SevenNet-l3i5 (machine-learned potential) gives a (010)-oriented surface of GaNbO₄ (gallium niobate) [Pnc2] (slab thickness = 4.7 Å) a surface energy of 0.8 J m-2.

r2SCAN+rVV10 gives Ru substituting for In (11-fold site) in Ni2In3 [P-3m1] (1 in 18) an energy of substitution of 1.7 eV.

DFT-PBEsol gives a neutral vacancy on the Fr sublattice (V(Fr)) in FrSnBr₃ (francium tin bromide) [Pm3̄m] (supercell of 35 atoms) a calculated maximum gap around the Fermi energy of 0.361 eV and a calculated E_LUMO − E_HOMO of 0.000 eV.

PET-OMat-S (machine-learned potential) predicts that a (110)-oriented surface of RhGaSb (rhodium gallium antimonide) [F4̄3m] (slab thickness = 4.3 Å) has a surface energy of 0.7 J m-2.